| Compound | Symmetry | Case | Functional | Result | experiment |
|---|---|---|---|---|---|
| rhombohedral K3Au3Sb2 | R-3m | under uniaxial strain of +1.5% in the [0001] direction | PET-OMat-S (machine-learned potential) | minimum optical phonon frequency ω_min at the Γ point (imaginary modes negative) 24.38 1/cm | - |
| rhombohedral CaZnAsI | R3m | - | GGA-PBE | minimum optical phonon frequency ω_min at the Γ point (imaginary modes negative) 58.00 1/cm | - |
| hexagonal ZnSe | P6_3mc | using the ZnS cell parameters | GGA-PBE | minimum optical phonon frequency ω_min at the Γ point (imaginary modes negative) 27.45 1/cm; average ε∞ 6.906 | unstrained ZnSe (phase not stated): electronic permittivity 5.9 (optical dielectric constant) |
| Te-I | - | -2.25% [11-20] uniaxial strain, lateral dimensions fixed | GGA-PBEsol | minimum optical phonon frequency ω_min at the Γ point (imaginary modes negative) 78.51 1/cm | - |
| SrSnO3 | Imma | - | GGA-PBEsol | minimum optical phonon frequency ω_min at the Γ point (imaginary modes negative) 77.67 1/cm; average ε∞ 4.429; directionally averaged long-wavelength refractive index 2.104 | - |
| rhombohedral LuGaAl2O6 | R3 | - | MACE-MPA-0 (machine-learned potential) | minimum optical phonon frequency ω_min at the Γ point (imaginary modes negative) 144.1 1/cm | - |
| monoclinic TiSiO4 | P2 | - | GGA-PBEsol | minimum optical phonon frequency ω_min at the Γ point (imaginary modes negative) -93.96 1/cm | - |
| trigonal MgHgZn2O4 | P3m1 | +4.5% [0001]/[1-100] shear strain | PET-OMAD-S (machine-learned potential) | minimum optical phonon frequency ω_min at the Γ point (imaginary modes negative) 24.81 1/cm | - |
| trigonal InGaN2 | P3m1 | +1.2% [0001]/[1-100] shear strain | LDA | minimum optical phonon frequency ω_min at the Γ point (imaginary modes negative) 106.0 1/cm | - |
| rhombohedral B4PAs2Sb | R3m | - | PET-MAD-S 1.6 (machine-learned potential) | minimum optical phonon frequency ω_min at the Γ point (imaginary modes negative) 93.06 1/cm | - |
| trigonal Ge3Sn | P-3m1 | (0001) biaxial strain, ε = +0.8% | SevenNet-l3i5 (machine-learned potential) | minimum optical phonon frequency ω_min at the Γ point (imaginary modes negative) 34.26 1/cm | - |
| tetragonal Al2AsSb | P-4m2 | - | GGA-PBE | minimum optical phonon frequency ω_min at the Γ point (imaginary modes negative) 79.22 1/cm | - |
| SnSiO4 | Cmmm | -3% biaxial strain in the (001) plane, other dimensions held | GGA-PBEsol | minimum optical phonon frequency ω_min at the Γ point (imaginary modes negative) 81.42 1/cm; average ε∞ 3.883 | - |
| hexagonal close-packed Ni | - | - | GGA-PBEsol | minimum optical phonon frequency ω_min at the Γ point (imaginary modes negative) 142.2 1/cm | - |
| cinnabar-type HgSe | P3221 | +2.25% biaxial strain in the (0001) plane, other dimensions held | PBE+D3(BJ) | minimum optical phonon frequency ω_min at the Γ point (imaginary modes negative) 27.42 1/cm | - |
| hcp Ru | - | - | GGA-PBEsol | minimum optical phonon frequency ω_min at the Γ point (imaginary modes negative) 196.0 1/cm | - |
| alpha-quartz SiO2 | P3221 | -1% biaxial strain in the (0001) plane | BKS (force field) | minimum optical phonon frequency ω_min at the Γ point (imaginary modes negative) 174.2 1/cm | - |
| orthorhombic Ta2WC3 | Cmcm | - | GGA-PBEsol | minimum optical phonon frequency ω_min at the Γ point (imaginary modes negative) 97.59 1/cm | - |
| cubic PbNbO3 | Pm-3m | - | GGA-PBEsol | minimum optical phonon frequency ω_min at the Γ point (imaginary modes negative) 31.78 1/cm | - |
| trigonal Mg3Sb2 | P-3m1 | (11-20) biaxial strain, ε = +1% | PBEsol+D3(BJ) | minimum optical phonon frequency ω_min at the Γ point (imaginary modes negative) 79.99 1/cm | - |
| GeTe | - | 2D sheet, biaxially strained in plane by -1% | SevenNet-0 (machine-learned potential) | minimum optical phonon frequency ω_min at the Γ point (imaginary modes negative) 49.46 1/cm | - |
| trigonal Mo3CoPt2Si3 | P3m1 | - | PET-OMat-S (machine-learned potential) | minimum optical phonon frequency ω_min at the Γ point (imaginary modes negative) 48.24 1/cm | - |
| CdAl4As4S | R3m | - | PET-OMat-S (machine-learned potential) | minimum optical phonon frequency ω_min at the Γ point (imaginary modes negative) 40.84 1/cm | - |
| Ti | P6/mmm | +1.6% biaxial strain in the (11-20) plane, other dimensions held | LDA | minimum optical phonon frequency ω_min at the Γ point (imaginary modes negative) 129.5 1/cm | - |
| tetragonal PbCaRu2O6 | I-42m | - | MACE-MPA-0 (machine-learned potential) | minimum optical phonon frequency ω_min at the Γ point (imaginary modes negative) -129.3 1/cm | - |
| tetragonal CdTiCo6C2 | P4/mmm | - | MACE-MPA-0 (machine-learned potential) | minimum optical phonon frequency ω_min at the Γ point (imaginary modes negative) 91.51 1/cm | - |
| tetragonal MoPtSi | I4mm | - | PET-OMAD-S (machine-learned potential) | minimum optical phonon frequency ω_min at the Γ point (imaginary modes negative) 104.4 1/cm | - |
| rhombohedral Mg3Hg5Se2Te6 | R3m | - | PET-OMat-S (machine-learned potential) | minimum optical phonon frequency ω_min at the Γ point (imaginary modes negative) 12.08 1/cm | - |
| rhombohedral CeYLu2O6 | R32 | - | MACE-MPA-0 (machine-learned potential) | minimum optical phonon frequency ω_min at the Γ point (imaginary modes negative) -178.2 1/cm | - |
| monoclinic NaKH2O2 | Pm | - | SevenNet-l3i5 (machine-learned potential) | minimum optical phonon frequency ω_min at the Γ point (imaginary modes negative) -64.30 1/cm | - |
| wurtzite LiF | P6_3mc | - | CHGNet 0.3.0 (machine-learned potential) | minimum optical phonon frequency ω_min at the Γ point (imaginary modes negative) 117.6 1/cm | - |
| tetragonal SnGeO2 | P4/nmm | +4.5% biaxial strain parallel to (001), zero out-of-plane strain | LDA | minimum optical phonon frequency ω_min at the Γ point (imaginary modes negative) -149.5 1/cm | - |